Simulation summary

crystal  symmetry  functional  remark  highest optical phonon frequency at Γ [1/cm]
NaBaHgBi  F4̄3m  PET-MAD-S 1.6+D3(BJ) (machine-learned potential)  without LO-TO splitting  121
Ta₆Al₇  R3̄m  DFT-PBEsol  without LO-TO splitting  531
BaPd₂Ge  R3̄m  PET-OMAD-S (machine-learned potential)  without LO-TO splitting  199
Bi2Sb4SeTe8  Cm  PET-OMat-S+D3(BJ) (machine-learned potential)  without LO-TO splitting  161
YPt5Al2  I4/mmm  MACE-MPA-0 (machine-learned potential)  without LO-TO splitting  301
Hf₃Ru₂Ni  P4/mmm  DFT-PBEsol  without LO-TO splitting  200
La₂NiCuGe₂  P6̄m2  DFT-PBEsol  without LO-TO splitting  235
Au₆Ag₅Ge  Immm  DFT-PBEsol  without LO-TO splitting  160
Zr2AgAl  I4/mmm  EAM (force field)  without LO-TO splitting  234
MgZr2N3  Pnma  PET-MAD-S 1.6 (machine-learned potential)  without LO-TO splitting  588
In₂MnZr₂Se₆  C2/m  SevenNet-0 (machine-learned potential)  without LO-TO splitting  196
ZrPdAg  P6₃/mmc  EAM (force field)  without LO-TO splitting  201
HfRhAs  Pnma  DFT-PBEsol  without LO-TO splitting  265
CaAlSiN3  P21  DFT-PBEsol  without LO-TO splitting  893
Mg₂La₃In₄  C2/m  DFT-PBEsol  without LO-TO splitting  257
RhAg₃Zn₄  P4/mmm  DFT-PBEsol  without LO-TO splitting  208
AgCoF₄  Cmmm  DFT-PBEsol  not the ground state; without LO-TO splitting  521
MgHfZrZn  P4mm  PET-OMat-S (machine-learned potential)  without LO-TO splitting  216
FeRh4Si2  R-3m  DFT-PBEsol  without LO-TO splitting  339
CaRhGa₃  I4mm  DFT-PBEsol  without LO-TO splitting  249
K5AuI4  I4/mmm  DFT-PBEsol  without LO-TO splitting  128
Li₂BrI  I4̄2d  DFT (LDA)  without LO-TO splitting  392
Ag3Cu2Al2  R3m  PET-MAD-S 1.6 (machine-learned potential)  without LO-TO splitting  300
Ir₂Co₄Pt  Imm2  DFT-PBEsol  without LO-TO splitting  247
MgRh₂  P6₃/mmc  PET-OMAD-S (machine-learned potential)  without LO-TO splitting  330
CdInAsS  R3m  PET-MAD-S 1.6+D3(BJ) (machine-learned potential)  without LO-TO splitting  274
TiRuRhZn  P4mm  PET-MAD-S 1.6 (machine-learned potential)  without LO-TO splitting  300
Au₅Cu₆Zn  Immm  DFT-PBEsol  without LO-TO splitting  208
InAl2As2Sb  I-4m2  DFT-PBEsol  without LO-TO splitting  351
CaScSe2  P4/mmm  DFT-PBEsol  without LO-TO splitting  266
SrLaGe₄  I4̄m2  DFT-PBEsol  without LO-TO splitting  255
Pt8In  I4/mmm  DFT-PBEsol  without LO-TO splitting  185